First-principles data

crystal	space group	case	theory	remark	m$_e$* [m0]
MgO	P63mc	on the lattice of ZnO	DFT-LDA	-	0.31
cubic cesium silver indium chloride	-	-	DFT (PBEsol)	-	0.26
SrAlSnH	P3m1, trigonal	-	WC	-	0.22
Ge$_2$Sc$_2$STe$_4$	Cm, monoclinic	-	DFT (PBEsol)	doubtful	0.76
MgCdZn$_2$O$_4$	Amm2, orthorhombic	+1.5% axial strain along [010] at fixed cross-section	DFT (PBE)	-	0.18
Ag2SnWO6	R-3	-	r2SCAN meta-GGA	doubtful	0.66
Sr$_2$HfTiO$_6$	Amm2, orthorhombic	ε$_{biax}$ = +0.75% in the (001) plane	vdW-DF-cx	-	1.87
Ba$_2$ScNbO$_6$	Pmm2, orthorhombic	(010)-plane biaxial strain: +2.4%, cell clamped out of plane	r2SCAN meta-GGA	doubtful	1.26